First-principles data

r2SCAN+rVV10 gives Na6ZnBr8 (Fm-3m) an energy offset between the first and second valence bands of 0.00 eV.
r²SCAN predicts that Al1 Hf1 Rh1 (P-62m) has a partial DOS of Hf 5d states at E_F per eV and Hf atom of 0.54, a partial DOS of Rh 4d states at E_F per eV and Rh atom of 0.40 and a partial DOS of Al 3p states at E_F per eV and Al atom of 0.47.
r²SCAN predicts that CuIn (C2/m) has an unscreened plasma frequency of 6.57 eV, a root mean square (RMS) electron velocity on the Fermi surface of 10.9 ×10⁵ m/s, an interconnect figure of merit ρλ of 13.1 ×10⁻¹⁶ Ω m², a min. plasma freq. of 5.99 eV, a plasma frequency along the direction where it is highest of 7.05 eV and a resistivity × MFP along the best axis of 11.9 ×10⁻¹⁶ Ω m².
r²SCAN gives Li2USe3 (Cmmm) an average volume per atom of 25.1 Å³ per atom.
r2SCAN+rVV10 predicts that FrSb2 (C2/m) has a V_zz(Fr) of -16.9 ×10²¹ V/m² and an EFG asymmetry parameter η at the Fr site of 0.88.
r2SCAN+rVV10 predicts that Ge1 In1 Te3 (P21/m) has a V_zz(In) of -7.82 ×10²¹ V/m², an EFG asymmetry parameter η at the In site of 0.39, a magnitude of C_Q(In) of 146 MHz, a highest zero-field quadrupole resonance frequency of the In nuclei of 24.0 MHz, a V_zz(Ge) of 0.85 ×10²¹ V/m² and an EFG asymmetry parameter η at the Ge site of 0.19.
r²SCAN gives BaPtSn (C2/m) a calculated electronic band gap E_g with SOC included of 0.00 eV.
r²SCAN predicts that Mn1 V5 W4 (P4/mmm) has a partial DOS of V 3d states at E_F per eV and V atom of 0.63, a partial DOS of W 5d states at E_F per eV and W atom of 0.45 and a partial DOS of Mn 3d states at E_F per eV and Mn atom of 0.39.
r2SCAN+rVV10 predicts that Cl6 Rb2 Tl1 Y1 (P21/c) has an occupation n_4p per Rb atom of 6.0, a rubidium 4p band centre (filled states only, valence band top at zero) of -8.97 eV, an occupation n_6s per Tl atom of 1.9, a thallium 6s band centre (filled states only, valence band top at zero) of -2.76 eV, an occupation n_6p per Tl atom of 0.7 and an occupation n_4d per Y atom of 1.6.
r²SCAN gives Rh2 Y1 Zr1 (P4/mmm) an elastic constant C11 of 184 GPa, an elastic constant C12 of 116 GPa, an elastic constant C13 of 110 GPa, an elastic constant C33 of 191 GPa, an elastic constant C44 of 38.7 GPa and an elastic constant C66 of 38.0 GPa.
r2SCAN+rVV10 gives Rb2Te2 (P-62m) a valence-band hole effective mass within the ab plane of 3.4 mₑ and a m_h* (∥ c) of 0.70 mₑ.
r²SCAN gives Al1 Ir1 Zr1 (Pnma) (remark: metallic, and in good metals electrons carry most of the heat) a K/G of 4.23, a longitudinal wave velocity of 4.75 km s⁻¹, a shear wave velocity of 2.01 km s⁻¹, an average speed of sound of 2.27 km s⁻¹, a Debye temperature θ_D of 262 K and a minimum lattice contribution to the thermal conductivity of 0.73 W/(m K).